{"formula": "Ga6NPAs4", "sg": "Cm, no. 8", "case": "neutral V_Ga (site 4 of 6), 36-atom cell", "xc": "DFT-PBEsol", "calculated HOMO-LUMO gap [eV]": 0.000}
{"formula": "KMnSbCl6", "sg": "P312, no. 149", "case": "neutral K_i, 27-atom cell", "xc": "RS-DDH", "calculated HOMO-LUMO gap [eV]": 2.748, "total spin moment per cell [μB]": 14, "largest atomic spin magnetic moment [μB]": 4.570}
{"formula": "In2Al4PSb5", "sg": "P1, no. 1", "case": "neutral P_Al (site 1 of 4), 24-atom cell", "xc": "DFT-HSE06", "calculated HOMO-LUMO gap [eV]": 0.000}
{"formula": "In2Al2As3Sb", "sg": "Amm2", "case": "Zn substituting for Al, 25% Zn", "xc": "WC", "calculated HOMO-LUMO gap [eV]": 0.000}
{"formula": "copper zinc tin sulfide (Cu2ZnSnS4)", "sg": "Pmn21, no. 31", "xc": "DFT-HSE06", "calculated HOMO-LUMO gap [eV]": 1.339}
{"formula": "orthorhombic SiSe2", "sg": "Ibam", "case": "Pd substituting for Si, 1 in 16", "xc": "GW (G₀W₀@r2SCAN)", "calculated HOMO-LUMO gap [eV]": 1.852}
{"formula": "Ag2SiS3", "sg": "Cc", "case": "Pt substituting for Ag (site 1 of 2), 1 in 12", "xc": "DFT-HSE06", "calculated HOMO-LUMO gap [eV]": 1.288, "total spin moment per cell [μB]": 1, "largest atomic spin magnetic moment [μB]": 0.461}
{"formula": "Y3VO6", "sg": "R-3, no. 148", "case": "Cl_O (site 2 of 2), 1 in 24", "xc": "DFT-HSE06", "calculated HOMO-LUMO gap [eV]": 1.414, "total spin moment per cell [μB]": 9, "largest atomic spin magnetic moment [μB]": 2.327}
{"formula": "Y3MoO6", "sg": "R-3", "xc": "SOGGA11", "remark": "doubtful: the moment doesn't fit the electron count, so bands are partly filled on this k-mesh", "calculated HOMO-LUMO gap [eV]": 0.000}
{"formula": "Rb2PuO2Cl4", "sg": "C2/m", "case": "N substituting for O, 25% N", "xc": "r2SCAN0", "calculated HOMO-LUMO gap [eV]": 3.075, "total spin moment per cell [μB]": 3, "largest atomic spin magnetic moment [μB]": 2.306}
{"formula": "stannite Cu2ZnSiTe4", "case": "Ca_Cu, 1 in 8", "xc": "DFT-PBEsol", "calculated HOMO-LUMO gap [eV]": 0.000}
{"formula": "zircon-type bismuth orthovanadate", "case": "Er_Bi, 1 in 6", "xc": "DFT-HSE06", "calculated HOMO-LUMO gap [eV]": 3.302, "total spin moment per cell [μB]": 3, "largest atomic spin magnetic moment [μB]": 2.956}